Computed values

| Crystal | Case | Method | Remark | Result |
|---|---|---|---|---|
| unsupported 8-cation-layer (110) slab cleaved from ferroelectric o-HfO2 (Pca21) | bulk P along [001], NH3 surface density of 1 per 36 Å² on each of the two faces | PBEsol on r²SCAN+rVV10 geometries | not checked against measurements; sensitive to the arrangement of H | magnitude of the vacuum-level offset between the two faces 0.01 eV |
| unsupported 6-cation-layer (100) slab cleaved from ferroelectric o-ZrO2 (Pca21) | bulk P along [001], NH3 surface density of 1 per 26 Å² on each of the two faces | HSE06 on r²SCAN+rVV10 geometries | not checked against measurements; sensitive to the arrangement of H | magnitude of the vacuum-level offset between the two faces 0.00 eV; change in ionization potential relative to the bare film (from the bulk VBM, averaged over both surfaces) -1.11 eV |
| Pbcn Hf0.5Zr0.5O2 (010) slab in vacuum (6 cation layers) | 4.9 x 5.7 x 5.2 Å reference cell for hkl, interleaved Hf and Zr planes, top and bottom surfaces each with 1 H2O adsorbed per 26 Å² cell | r²SCAN on r²SCAN+rVV10 geometries | not checked against measurements; it may have no barrier to the lower form; sensitive to the arrangement of H; only metastable | magnitude of the vacuum-level offset between the two faces 0.39 eV |